According to rVV10, a two-dimensional structure of NbSiSe (P4/nmm, no. 129) (number of layers: 2) has a cleaving energy of 0.51 J/m2.
According to GGA-PBEsol, NiGaO3 (R-3) has a N(E) within ~0.2 eV of E_F of 0.428 states/eV per atom, a near-E_F spin polarization of 99.87 %, a Hill-averaged shear modulus G_H of 54.99 GPa, a Hill-averaged Young's modulus of 152.4 GPa, a single-crystal elastic constant C11 of 331.9 GPa and a single-crystal elastic constant C12 of 211.7 GPa.
According to r²SCAN, a Zr_La center in La2RuNi3 (R-3m, no. 166) (1 out of 8) has a N(E) within ~0.4 eV of E_F of 0.765 states/eV per atom.
At the HSE12s level, a La_Sc center in a sheet of ScInS3 (1 out of 4) (remark: doubtful) shows a conduction band minimum below the vacuum level of 3.99 eV.
At the r2SCAN+rVV10 level, Co6Hf2ZrSi6 (C2/m, no. 12) shows a N(E) within ~0.4 eV of E_F of 0.475 states/eV per atom.
According to GGA-PBEsol, a neutral Ge-on-Rh antisite (site 2 of 3) in Sr2MgRh4Ge3 (P-4m2) (30-atom cell) has a N(E) within ~0.4 eV of E_F of 0.465 states/eV per atom.
According to HSE, Pb3SeTe2 (P4/nmm) has an enthalpy of formation of -0.50 eV per atom.
At the HSE level, a Br_Cl center in Rb2AgCrCl6 (R-3, no. 148) (1 out of 18) shows a calculated maximum bandgap in the neighbourhood of the Fermi energy of 2.755 eV, a calculated ε(lowest unoccupied) − ε(highest occupied) of 2.755 eV, a net spin magnetisation per cell of 9 Bohr magnetons and a maximum local spin moment of 2.907 Bohr magnetons.
According to r²SCAN, a neutral Ag vacancy (6-fold site) in Ca6Ag16N (Im-3m) (46-atom cell) has a N(E) within ~0.4 eV of E_F of 0.357 states/eV per atom.
According to HSE, the (100) facet of K3F2Br (Immm, no. 71) (8.5 Å thick film) has an avg. NN distance r_NN of 2.647 Å, a slab thickness between the outermost nuclei of 6.691 Å and a minimum interatomic distance of 2.502 Å.
At the GGA-PBEsol level, the (100) facet of perovskite CaHfS3 (13.9 Å thick film) shows an IP of 6.11 eV.
At the MACE-MPA-0 (machine-learned potential) level, AgCrTe2 (R-3m, no. 166) shows a mean atomic volume of 28.4 A^3/atom.